Calculated properties

Q: What does r²SCAN give for TiGaSn (P1)?
A: The ρ is 6.17 g/cm^3, the energy relative to the most stable decomposition products is 118 meV/atom, the cohesive energy (E_coh) is 3.85 eV/atom and the total DOS at the Fermi energy is 0.46 per eV per atom.